compound, space group, method, result
cubic ordered CaIn0.5Ga0.5, "Fm-3m, No. 225", DFT (r2SCAN), absorptive part of the interband relative permittivity at 0.5 eV 6.8; absorptive part of the interband relative permittivity at 0.75 eV 9.2; absorptive part of the interband relative permittivity at 1 eV 13; absorptive part of the interband relative permittivity at 1.25 eV 19; absorptive part of the interband relative permittivity at 1.5 eV 18; absorptive part of the interband relative permittivity at 2 eV 9.3
monoclinic C13H9N5O5Zn, "C2/c, No. 15", r2SCAN+rVV10, elastic modulus c46 -8.7 GPa
orthorhombic Ag3 La1, "Cmcm, No. 63", DFT (r2SCAN), average La Bader charge 1.53 e; average Ag Bader charge -0.51 e
monoclinic Ac1 Na3 Np2 Te6, "C2/m, No. 12", r2SCAN+rVV10, ΔH_f -1.44 eV atom⁻¹